DFT results

Compound; Space group; System; Theory; Remark; Result
polar orthorhombic (Pca21) HfO2 with Lu on 6.25% of the cation sites and compensating vacancies on 1.56% of the O sites; -; (111) film at 0% biaxial strain, one quasi-random Hf30Lu2O63 cell, uniform polarization reversal with oxygen crossing the cation planes, through Pbcm; HSE06 on r²SCAN+rVV10 geometries; not checked against measurements; switching barrier 195.7 meV per formula unit
stibnite Sb2S3; -; Si interstitial defect, in the growth that favours it most, with chemical potentials relative to the elements of -1.19 eV for Si; r²SCAN+rVV10 with HSE06 band edges; "a lower state may be missing; not checked against measurements"; "formation energy with Fermi level at valence band top (charge +4) -2.52 eV; formation energy with Fermi level at valence band top (charge +3) -1.50 eV; formation energy with Fermi level at valence band top (charge +2) -0.86 eV; formation energy with Fermi level at valence band top (charge 0) 2.12 eV; formation energy with Fermi level in mid gap 0.96 eV"
(101)-oriented α-cristobalite SiO2 with 4.9 × 10¹⁴ surface OCH3 groups/cm²; -; "O atom (in HO2; bonded to O, and to C of the surface) of reacted O2 (turned into HO2 (with H from the slab, on C)), coverage 0.61 per nm²"; PBEsol ΔSCF on r²SCAN+rVV10 geometries; "its lab check passed, but had no case like this; other products may be lower; less sure, as electrons probably drifted into a level that the hole pulls down"; "core-level O 1s binding energy (from the vacuum level of the adsorbate-free surface, calibrated to one measured line) 538.82 eV; core-level O 1s binding-energy shift (relative to the substrate's own line) 1.96 eV"
AlH3(N(CH3)3) on the Rh(111) surface at an Al precoverage of 11.9 per nm²; -; 1.01 nm² cell; optB88-vdW//rev-vdW-DF2; "the same calculation in rev-vdW-DF2 missed its lab check on clean surfaces; it may split as it lands; the search may have missed a lower arrangement of the layer"; change in adsorption energy from the clean surface (positive if weaker) 2.18 eV
beta-Ga2O3; C2/m; F on O's site next to Mg on Ga's site, charge +1, spin 1/2, on the O site with 3 Ga at a mean 1.91 Å and the Ga site with 6 O at a mean 2.00 Å, about C1 symmetry, nucleus: Mg with 5 O at 1.96 to 2.13 Å and 1 F at 2.11 Å, part of the defect, 2.13 Å from the atom with the most spin; r²SCAN on HSE06 geometries; -; "quadrupole coupling eQVzz/h of ²⁵Mg -10.3 MHz; net spin on the atom (in its Voronoi cell) -0.004 electrons"
clean (100) surface of MgO; -; "C atom (in C2H6Al; bonded to 3 H and Al; one of 2 alike) of the adsorbed product of the step AlMe3 → AlMe2* + Me*, coverage 0.71 per nm²"; r²SCAN+rVV10; the product may have lower forms; "shortest bond length C-H 1.09 Å; longest bond length C-H 1.10 Å; bond length C-Al 1.96 Å; height above the adsorbate-free surface's top heavy atom 2.6 Å"
(111) face of bare nickel; -; ordered monolayer of the thiol C6HF5S (R-SH → RS* + ½ H2, R = pentafluorophenyl); BEEF-vdW on rev-vdW-DF2 geometries; "not checked against measurements; a small difference, which magnifies errors; at one density or more, a lower structure may have been missed"; reaction energy per added molecule (on going from 2.75 to 3.21 per nm², negative if favourable) -2.5 eV
monoclinic ZrO2; P21/c; Cr dopant on a Zr site, charge -2, spin 2, about C1 symmetry, nucleus: O with 3 Zr at 2.06 to 2.15 Å, 3.32 Å from the atom with the most spin; hybrid DFT (HSE06); -; "principal ¹⁷O hyperfine value (smallest in size) -0.58 MHz; principal ¹⁷O hyperfine value (middle in size) -0.60 MHz; principal ¹⁷O hyperfine value (largest in size) -2.13 MHz; core-polarization part of the isotropic ¹⁷O hyperfine coupling 0.20 MHz"
HfB2; P6/mmm; vacancy-assisted W migration, on Hf's site, paired with a vacancy of Hf; optB86b-vdW on r²SCAN geometries; "not checked against measurements; may not be converged with the cell's size"; solute-vacancy binding energy (positive if they attract) 0.64 eV
the reaction SiH4* → SiH3* + H* on Si-terminated tetragonal WSi2(112) precovered with 8.0 Cl per nm²; -; 1.24 nm² cell; harmonic transition-state theory on RPBE//rev-vdW-DF2; "the layer has a lower arrangement that the search missed; the surface itself rearranges; counts from the reactant's rearranged layer; may include a further rebuilding of the surface"; log10 of the reaction probability per collision from the gas (300 °C, if the layer doesn't block it) -23.9
ZnTe; -; defect pair of a H interstitial defect and a H interstitial defect, charge 0, nearly D2d symmetry; RPBE at r²SCAN's lattice; -; bond length H-H (at the defect, 64-site cell, one k-point) 0.751 Å
hydrogenated amorphous silicon carbonitride (SiCN:H) with 21% H (modelled as Si46N32C26H28); -; reaction Si-H + HBr → Si-Br + H2 of one molecule with one Si-H bond, at one 1.49 Å bond picked for a low product, with the attacked Si bonded to 1 H, 2 N and 1 C, and the leaving H to 1 Si; transition-state theory on r²SCAN+rVV10; "not checked against measurements; the glass is a bond-switching model; this glass's gap and easiest reactions may be those of defects; may be several orders of magnitude too high; no tunnelling or back reaction"; "log10 of the rate constant in s⁻¹ (once the molecule is beside the bond, 25 °C) -6.9; log10 of the rate per bond in s⁻¹ (in equilibrium with the gas at 1 bar, 25 °C) -13.2"